Computed values

compound, symmetry, case, experiment, functional, result
NiFe3, "Cmmm, no. 65", -, -, WC, "near-Fermi-level density of states (DOS, window half-width ≈ 0.2 eV) 1.146 states/eV per atom; Fermi velocity averaged over the Fermi surface 2.823 10⁵ m/s; spin polarization near the Fermi level -3.84 %; largest on-site spin moment 2.387 μB"
Ru3Mo, "P63/mmc, no. 194", "vanadium atom occupying a molybdenum lattice site, dopant: V, 25%", -, r2SCAN, "near-Fermi-level density of states (DOS, window half-width ≈ 0.4 eV) 0.995 states/eV per atom"
antimony sulfobromide (SbSBr), "Pnma, no. 62", "tellurium atom occupying a bromine lattice site, 1 of 8 replaced", -, PBE+D3(BJ), energy of substitution 2.03 eV
tantalum diselenide (TaSe2), "P63/mmc, no. 194", "neutral oxygen in an interstitial position, supercell of 24 atoms", -, PBE+D3(BJ), "near-Fermi-level density of states (DOS, window half-width ≈ 0.4 eV) 0.486 states/eV per atom"
PdPtSi, "I-4m2, no. 119", "neutral silicon-on-palladium antisite defect, supercell of 24 atoms", -, AM05, "near-Fermi-level density of states (DOS, window half-width ≈ 0.4 eV) 0.430 states/eV per atom"
orthorhombic tridymite (SiO2), C2221, "(110) surface, 13.2 Å film", "bulk SiO2 (quartz, P3121): band gap 9.0 eV (approximate)", PBE+D3(BJ), calculated band gap 1.53 eV
ordered Sn0.5Si0.5O2, "Cmmm, no. 65", "(010) surface plane, slab thickness = 9.7 Å", -, PBEsol, surface energy γ 1.35 J/m2
AgAl, "P4/mmm, no. 123", "neutral silver-on-aluminum antisite defect (next to 12 Al), supercell of 24 atoms", -, r2SCAN, average nearest-neighbor outward relaxation at the defect site 0.002 Å; largest displacement magnitude among host-lattice atoms 0.025 Å